Simulation summary

Cu (copper) in Fm-3m, cubic, F-N pair (F on Cu's site and interstitial N), 108-atom host supercell; PBEsol on rescaled r2SCAN geometries (remark: not checked against measurements; only an order of magnitude, with no vibrational entropy); base-10 logarithm of the mass-action constant for pair formation at 100 °C (dilute solution, concentrations per host atom) 4.0; base-10 logarithm of the mass-action constant for pair formation at 400 °C (dilute solution, concentrations per host atom) 2.4